HfRh2Zn (P4/mmm), neutral C interstitial, 32-atom cell by rev-vdW-DF2 -> electronic density of states near the Fermi level (within about 0.4 eV) 0.283 states/eV per atom
Na$_2$LiNb$_3$Rh$_3$In$_3$ (Imm2, #44) by DFT-PBEsol (remark: doubtful) -> hole effective mass (harmonic mean over directions) 0.333 m_e
TiAl$_2$ (I4/mmm, #139), V$_\text{Al}$[0], 27 atoms/cell by mBEEF -> electronic density of states near the Fermi level (within about 0.4 eV) 0.616 states/eV per atom
La2Pd3Zn4Al (P-4m2) by DFT-PBEsol -> electronic density of states near the Fermi level (within about 0.4 eV) 0.551 states/eV per atom
Pt$_3$NiAl$_5$ (P3m1, #156), Pb$_\text{Al}$ (site 4 of 5), 1 out of 20 by DFT-PBEsol -> a-axis length 4.176 Å, c 10.07 Å, average nearest-neighbor distance at the 10-coordinate dopant site 2.859 Å, relative change in mean atomic volume 1.751 %
(11$\bar{2}$0) Na$_2$TaVSe$_4$ surface (P$\bar{6}$m2, #187), 8.6 Å thick film by r²SCAN+D3(BJ)-ATM -> workfunction 4.30 eV
InGa$_3$P$_3$As (Amm2, #38) by DFT-r2SCAN -> calculated largest eigenvalue gap in the neighborhood of the Fermi level 1.319 eV, calculated ε(lowest unoccupied) − ε(highest occupied) 1.319 eV
Sn2Pt3SSe9 (P3m1) by rVV10 -> electronic density of states near the Fermi level (within about 0.4 eV) 0.223 states/eV per atom
TiTaRu$_2$ (Cmmm, #65) by r²SCAN+D3(BJ) -> electronic density of states near the Fermi level (within about 0.4 eV) 0.886 states/eV per atom
ZrS$_2$ (P6$_3$mc, #186) by r²SCAN+D3(BJ) -> mass density 3.744 g/cm³, average nearest-neighbor distance ⟨d$_{NN}$⟩ 2.563 Å, Zr–neighbour distance averaged over the 6 closest atoms 2.563 Å; vs experimental value: ZrS2 (phase not stated): density = 3.87 g/cm³ (hexagonal)
Ga$_4$AlSb$_5$ (I$\bar{4}$m2, #119), Te$_\text{Sb}$ (site 1 of 3), 1 out of 15 by DFT-PBEsol -> energy of substitution 0.37 eV
Cd$_3$Zn$_5$Se$_8$ (Pmm2, #25) by HSE03+SOC -> calculated largest eigenvalue gap in the neighborhood of the Fermi level 1.601 eV, calculated ε(lowest unoccupied) − ε(highest occupied) 1.601 eV
PbSnS2 (R-3m), neutral S-on-Sn antisite, 32-atom cell, from the pure elements by r²SCAN+rVV10 -> E$_{form}$ 1.82 eV
Sn3GeS4Se4 (P222) by PET-MAD-S 1.6+D3(BJ) (machine-learned potential) -> highest Γ-point phonon frequency of the simulation cell 390.9 cm-1, energy relative to the composition-weighted average of SnSSe and GeSSe in their Pccm forms 7.735 meV per atom
(010) Ni$_3$Cu$_2$Ga surface (Cmmm, #65), 10.9 Å thick film by DFT-r2SCAN -> workfunction 4.73 eV
IrPTe (P2$_1$/c, #14) by optPBE-vdW -> average volume per atom 20.0 Å³/atom
(11$\bar{2}$0) Ru$_2$CoNi$_2$Al$_3$ surface (R3m, #160), 4.1 Å thick film by DFT-HSE06 -> calculated band-gap energy 0.00 eV
Ga$_6$AlP$_4$As$_3$ (Imm2, #44), As$_\text{Ga}$[0] (site 2 of 6), 28 atoms/cell by TASK -> calculated largest eigenvalue gap in the neighborhood of the Fermi level 0.525 eV, calculated ε(lowest unoccupied) − ε(highest occupied) 0.036 eV
MgCdS2 (R3m) by HISS -> calculated minimum direct energy gap 3.256 eV
Ni5In (Cmmm), (100) surface, 5.5 Å film by DFT-PBEsol -> electronic density of states near the Fermi level (within about 0.2 eV) 1.541 states/eV per atom, near-E$_F$ spin polarization -68.32 %, maximum local spin moment 0.605 μB
In3Ga5Sb8 (P-4m2), neutral In vacancy (site 1 of 2), 32-atom cell, from the pure elements by r²SCAN+D3(BJ)-ATM (remark: doubtful) -> E$_{form}$ 2.00 eV
MgSiO$_3$ post-perovskite, Sn$_\text{Si}$, 1 out of 12 by DFT-HSE06 -> energy of substitution 4.46 eV
GaAl$_3$B$_4$CN$_7$ (P1, #1), intermediate defect pair by DFT-PBEsol (remark: doubtful: the cells may differ in a second way, such as a distortion that only some of them made, so their differences needn't come from the stated change) -> calculated largest eigenvalue gap in the neighborhood of the Fermi level 1.856 eV, calculated ε(lowest unoccupied) − ε(highest occupied) 1.856 eV
(110) Nb$_3$Ir$_4$Zn surface (P4/mmm, #123), 10.1 Å thick film by DFT-PBEsol -> electronic density of states near the Fermi level (within about 0.2 eV) 0.869 states/eV per atom
(11$\bar{2}$0) Ga$_2$Al$_2$BAs$_5$ surface (R3m, #160), 3.9 Å thick film by HISS -> calculated band-gap energy 2.49 eV
TiCrIr6 (P4/mmm), neutral Cr vacancy, 32-atom cell, from the pure elements by DFT-r2SCAN -> E$_{form}$ 3.02 eV
Ba$_3$SiCl$_2$ (Immm, #71), Te$_\text{Cl}$, 1 out of 10 by PBEsol+D3 (remark: doubtful: it includes the strain energy of another functional's geometry) -> energy of substitution 1.21 eV
LaAu2ZnGa (I-4m2), Ni substituting for Au, 1 in 10 by DFT-PBEsol -> energy of substitution 0.42 eV
Ge (P$\bar{3}$m1, #164), substitutional vanadium, 1 out of 36 by r²SCAN+D3(BJ) (remark: doubtful) -> energy of substitution 1.87 eV
MgMnZn6 (Amm2), (010) surface, 8.3 Å film by DFT-r2SCAN -> electronic density of states near the Fermi level (within about 0.2 eV) 0.401 states/eV per atom, near-E$_F$ spin polarization -14.31 %, maximum local spin moment 3.573 μB
In2NP (P3m1), neutral H interstitial, 32-atom cell, from the pure elements by DFT-HSE06 (remark: doubtful: it includes the strain energy of another functional's geometry) -> E$_{form}$ -0.17 eV
HfMoGa$_6$ (P4/mmm, #123), Hf$_\text{Ga}$[0] (next to 8 Ga and 4 Hf), 32-atom cell, μ$_i$ = μ$_i$(pure element) by DFT-HSE06 (remark: doubtful: it includes the strain energy of another functional's geometry) -> E$_{form}$ 1.50 eV